Computed values

[r2SCAN+rVV10] Bi₂Au (P3̄m1): mean Bader charge on gold atoms = -0.71 e, mean Bader charge on bismuth atoms = 0.36 e
[r2SCAN+rVV10] K2Zn2SbAs (P-6m2): mean Bader charge on potassium atoms = 0.77 e, mean Bader charge on zinc atoms = 0.25 e, mean Bader charge on antimony atoms = -0.90 e, mean Bader charge on arsenic atoms = -1.14 e
[DFT (r2SCAN)] PdRu₄Hf₅ (P4/mmm): mean Bader charge on hafnium atoms = 1.57 e, mean Bader charge on ruthenium atoms = -1.61 e, mean Bader charge on palladium atoms = -1.41 e
[r2SCAN+rVV10] Ba5SiO4Br6 (C2/c): mean Bader charge on barium atoms = 1.58 e, mean Bader charge on silicon atoms = 3.28 e, mean Bader charge on oxygen atoms = -1.61 e, mean Bader charge on bromine atoms = -0.79 e
[DFT (r2SCAN)] Rh₄Sr₃As₄ (I4̄3m): mean Bader charge on strontium atoms = 1.38 e, mean Bader charge on rhodium atoms = -0.49 e, mean Bader charge on arsenic atoms = -0.54 e
[DFT (r2SCAN)] Pd6PtZn5 (Immm): mean Bader charge on palladium atoms = -0.35 e, mean Bader charge on platinum atoms = -0.53 e, mean Bader charge on zinc atoms = 0.52 e
[DFT (r2SCAN)] Cu₄Y₃Ge₄ (Immm): mean Bader charge on yttrium atoms = 1.67 e, mean Bader charge on copper atoms = -0.25 e, mean Bader charge on germanium atoms = -1.00 e
[DFT (r2SCAN)] AgPt₃Sr₂Si₄ (P4̄m2): mean Bader charge on strontium atoms = 1.39 e, mean Bader charge on platinum atoms = -1.60 e, mean Bader charge on silver atoms = -0.32 e, mean Bader charge on silicon atoms = 0.59 e
[DFT (r2SCAN)] WC-type tantalum(III) nitride: mean Bader charge on tantalum atoms = 1.66 e, mean Bader charge on nitrogen atoms = -1.66 e
[r2SCAN+rVV10] SnCeNa₂Cl₈ (P2/m): mean Bader charge on sodium atoms = 0.89 e, mean Bader charge on cerium atoms = 2.14 e, mean Bader charge on tin atoms = 1.62 e, mean Bader charge on chlorine atoms = -0.69 e
[DFT (r2SCAN)] CrNb₃Ta₄ (P4/mmm): mean Bader charge on tantalum atoms = 0.00 e, mean Bader charge on niobium atoms = 0.09 e, mean Bader charge on chromium atoms = -0.26 e
[DFT (r2SCAN)] Zn₅La₄Ca (P4/mmm): mean Bader charge on calcium atoms = 1.30 e, mean Bader charge on lanthanum atoms = 1.11 e, mean Bader charge on zinc atoms = -1.15 e